{"formula": "Al1 C1 W2", "sg": "P6₃/mmc", "case": "under biaxial strain of -2.25% in the (101̄0) plane", "xc": "optB88-vdW", "density of states within about 0.2 eV of the Fermi level [states/eV per atom]": 0.599, "energy relative to the unstrained cell [meV/atom]": 15.89, "mean in-plane stress, positive in tension [GPa]": -8.958}
{"formula": "HfPdZn2", "sg": "F-43m", "xc": "DFT-HSE06", "density of states within about 0.2 eV of the Fermi level [states/eV per atom]": 0.317, "mean Fermi velocity [10⁵ m/s]": 6.028, "shear modulus (Hill average) [GPa]": 31.66, "Young's modulus (Hill average) [GPa]": 87.91, "elastic constant C11 [GPa]": 145.5, "elastic constant C12 [GPa]": 124.2}